DFT results

formula  system  theory  remark  result
gaseous Zn(SiCl3)Cl  name: chloro(trichlorosilyl)zinc  ωB97X-D3(BJ)  -  zero-point energy 0.209 eV; lowest normal-mode frequency (harmonic) 51 cm-1; max. harmonic vib. freq. 592 cm-1
gaseous Mo(CO)6⁺  doublet, cation of: hexacarbonylmolybdenum  ωB97X-D3(BJ)  -  zero-point energy 1.323 eV
gaseous MoCl2(NCMe)  name: (acetonitrile)dichloromolybdenum  ωB97X-D3(BJ)  -  zero-point energy 1.360 eV
gaseous W(tBu)F5⁺  doublet, in loosely held pieces, cation of: (tert-butyl)pentafluorotungsten  ωB97X-D3(BJ)  -  zero-point energy 3.551 eV
gaseous Sb(OEt)2⁺  singlet, cation of: diethoxoantimony  ωB97X-D3(BJ)  -  zero-point energy 3.861 eV
gaseous Sb(CF3)Cl2  name: dichloro(trifluoromethyl)antimony  ωB97X-D3(BJ)  -  zero-point energy 0.442 eV; lowest normal-mode frequency (harmonic) 34 cm-1; max. harmonic vib. freq. 1203 cm-1
gaseous TiF3(NMe2)  name: (dimethylamido)trifluorotitanium  ωB97X-D3(BJ)  -  zero-point energy 2.438 eV
gaseous SbI⁻  doublet, anion of: antimony monoiodide  ωB97X-D3(BJ)  -  zero-point energy 0.011 eV; vibrational constant ω$_e$ 184 cm-1
gaseous GeH2(OH)2  name: dihydroxygermane  ωB97X-D3(BJ)  -  zero-point energy 1.194 eV; lowest normal-mode frequency (harmonic) 213 cm-1; max. harmonic vib. freq. 3900 cm-1
gaseous SiMe2(OiPr)  name: isopropoxodimethylsilicon  ωB97X-D3(BJ)  -  zero-point energy 4.714 eV
gaseous SiBr(OMe)2  name: bromodimethoxosilicon  ωB97X-D3(BJ)  -  zero-point energy 2.373 eV
gaseous TaH2F  name: fluorodihydridotantalum  ωB97X-D3(BJ)  -  zero-point energy 0.357 eV
gaseous S(OH)⁻  singlet, anion of: hydroxosulfur  ωB97X-D3(BJ)  -  zero-point energy 0.351 eV
gaseous MgMe(NH2)  name: amido(methyl)magnesium  ωB97X-D3(BJ)  -  zero-point energy 1.592 eV; lowest normal-mode frequency (harmonic) 41 cm-1; max. harmonic vib. freq. 3660 cm-1
gaseous NH3⁺  doublet, cation of: ammonia  ωB97X-D3(BJ)  -  zero-point energy 0.892 eV
gaseous CuCp(PF3)  name: (cyclopentadienyl)(trifluorophosphine)copper  ωB97X-D3(BJ)  -  zero-point energy 2.582 eV
gaseous AlCl3(thf)  name: trichloro(tetrahydrofuran)aluminium  ωB97X-D3(BJ)  -  zero-point energy 3.422 eV
gaseous SiF2Br⁺  singlet, cation of: bromodifluorosilyl radical  ωB97X-D3(BJ)  -  zero-point energy 0.214 eV
gaseous Ni(C2Me2)(CO)2⁻  doublet, anion of: (2-butyne)dicarbonylnickel  ωB97X-D3(BJ)  more diffuse functions might bind the anion more; the ion is at best metastable  zero-point energy 2.741 eV
gaseous Ga(NEt2)  name: (diethylamido)gallium  ωB97X-D3(BJ)  -  zero-point energy 3.777 eV
gaseous MoCl2⁺  quartet, cation of: molybdenum dichloride  ωB97X-D3(BJ)  -  zero-point energy 0.066 eV
gaseous Mo(NtBu)F2⁺  doublet, cation of: (tert-butylimido)difluoromolybdenum  ωB97X-D3(BJ)  -  zero-point energy 3.589 eV
gaseous ZnMe(OEt)  name: ethoxo(methyl)zinc  ωB97X-D3(BJ)  -  zero-point energy 2.878 eV
gaseous TiI2  name: titanium diiodide  ωB97X-D3(BJ)  -  zero-point energy 0.035 eV